DFT results

magnesium orthotellurate in R-3; derived from HSE06, and from the study of self-trapping (r²SCAN, with the carrier's self-interaction removed), with any spin-orbit correction; calculated Eg (incl. any SOC shift) − STH level depth: 2.93 eV
BaNb3O7N in Cm; derived from HSE06, and from the study of self-trapping (r²SCAN, with the carrier's self-interaction removed), with any spin-orbit correction; calculated Eg (incl. any SOC shift) − STH level depth: 1.31 eV
Zr3SnO8 in P1; derived from HSE06, and from the study of self-trapping (r²SCAN, with the carrier's self-interaction removed), with any spin-orbit correction; calculated Eg (incl. any SOC shift) − STH level depth: 3.36 eV
Mg2CdSeS2 in Cmc2_1; derived from HSE06, and from the study of self-trapping (r²SCAN, with the carrier's self-interaction removed), with any spin-orbit correction; calculated Eg (incl. any SOC shift) − STH level depth: 1.91 eV
Bi6Ti3WO18 in P1; derived from HSE06, and from the study of self-trapping (r²SCAN, with the carrier's self-interaction removed), with any spin-orbit correction; calculated Eg (incl. any SOC shift) − STH level depth: 2.44 eV
Zr3SiO8 in I-42m; derived from HSE06, and from the study of self-trapping (r²SCAN, with the carrier's self-interaction removed), with any spin-orbit correction; calculated Eg (incl. any SOC shift) − STH level depth: 4.26 eV
Tl3(CO3)F in P6_3/m; derived from HSE06, and from the study of self-trapping (r²SCAN+rVV10, with the carrier's self-interaction removed), with any spin-orbit correction; calculated Eg (incl. any SOC shift) − STH level depth: 1.28 eV
In2TeS5 in P1; derived from HSE06, and from the study of self-trapping (r²SCAN+rVV10, with the carrier's self-interaction removed), with any spin-orbit correction; calculated Eg (incl. any SOC shift) − STH level depth: 1.67 eV
CaBiTaO5 in Pbca; derived from HSE06, and from the study of self-trapping (r²SCAN, with the carrier's self-interaction removed), with any spin-orbit correction; calculated Eg (incl. any SOC shift) − STH level depth: 2.06 eV
Mg3CdS4 in P-43m; derived from HSE06, and from the study of self-trapping (r²SCAN+rVV10, with the carrier's self-interaction removed), with any spin-orbit correction; calculated Eg (incl. any SOC shift) − STH level depth: 2.66 eV
Mg2NF in I4_1/amd; derived from HSE06, and from the study of self-trapping (r²SCAN+rVV10, with the carrier's self-interaction removed), with any spin-orbit correction; calculated Eg (incl. any SOC shift) − STH level depth: 2.38 eV
Ho3TaO7 in C222_1; derived from HSE06, and from the study of self-trapping (r²SCAN, with the carrier's self-interaction removed), with any spin-orbit correction (remark: 4f levels left out); calculated Eg (incl. any SOC shift) − STH level depth: 3.08 eV
perfluoromethane in C2/c; derived from HSE06, and from the study of self-trapping (r²SCAN+rVV10, with the carrier's self-interaction removed), with any spin-orbit correction; calculated Eg (incl. any SOC shift) − STH level depth: 8.16 eV
Li3CuO3 in P4_2/mnm; derived from HSE06, and from the study of self-trapping (r²SCAN+rVV10, with the carrier's self-interaction removed), with any spin-orbit correction; calculated Eg (incl. any SOC shift) − STH level depth: 1.88 eV
B2S3 in P21/c; derived from HSE06, and from the study of self-trapping (r²SCAN+rVV10, with the carrier's self-interaction removed), with any spin-orbit correction; calculated Eg (incl. any SOC shift) − STH level depth: 2.38 eV
Sc3IrO6 in R-3; derived from HSE06, and from the study of self-trapping (r²SCAN, with the carrier's self-interaction removed), with any spin-orbit correction; calculated Eg (incl. any SOC shift) − STH level depth: 2.57 eV